crystal & space group & case & functional & remark & result \\
\hline
In$_{3}$GaSe$_{4}$ & - & atomically thin sheet & AM05 & doubtful & ionisation energy 5.91 eV \\
(11-20) InAlPSb surface & R3m & slab thickness = 6.5 Å & r2SCAN meta-GGA & - & surface energy per unit area 0.69 J/m^2 \\
Rb$_{2}$KAuO & P4/mmm & - & GGA-PBE & - & highest Gamma-point phonon wavenumber of the calculated cell 216.2 cm-1 \\
TaNb3As2Sb2 & Pmm2 & W substituting for Nb (next to 6 Sb), 16.7% W & r2SCAN meta-GGA & - & length of lattice vector a 3.562 Å; b 3.573 Å; cell parameter along the c axis 12.08 Å; mean distance between the dopant and its 6 nearest neighbours 2.740 Å; relative variation of the volume per atom -1.119 % \\
W$_{2}$MoS$_{3}$Se$_{3}$ & Cm & atomically thin sheet, 2 ML & rev-vdW-DF2 & - & effective mass of electrons 0.80 m_e \\
SnO$_{2}$ & P6$_{3}$mc & - & rev-vdW-DF2 & - & hole effective mass (harmonic mean over directions) 1.514 m_e \\
beta-NiS & - & - & GGA-PBE & - & average DOS within approximately ±0.4 eV of the Fermi level 0.504 states/eV per atom \\
(1 0 0) ZrTiSi$_{2}$ surface & Pmn2$_{1}$ & slab thickness = 5.6 Å & GGA-PBE & - & average nearest-neighbor distance ⟨d$_{NN}$⟩ 2.505 Å; geometric slab thickness excluding atomic radii 3.925 Å; closest atom–atom distance 2.400 Å \\